1. double perovskite RuErBa2O6: DFT-r2SCAN Ru–O nearest-neighbor distance 1.96 Å, Er–O nearest-neighbor distance 2.20 Å, Ba–O nearest-neighbor distance 2.94 Å
2. TiNi6Al5 (space group Immm): DFT-r2SCAN titanium 3d density of states at the Fermi energy per eV per titanium atom 0.97, nickel 3d density of states at the Fermi energy per eV per nickel atom 0.47, aluminum 3p density of states at the Fermi energy per eV per aluminum atom 0.24
3. ordered TiSe0.5S1.5 (space group Pm): r2SCAN+rVV10 solar absorptivity of the opaque material 59 %, luminous transmittance T_lum for a 10 nm thin film 41 %, width of the hyperbolic frequency range 0.00 eV, interband ε_2 averaged over 800–2500 nm 11
4. C5H11NO5S (space group P-1): r2SCAN+rVV10 C44 3.9 GPa, C55 3.5 GPa, C66 7.2 GPa, C14 1.7 GPa, C15 -0.9 GPa, C16 1.4 GPa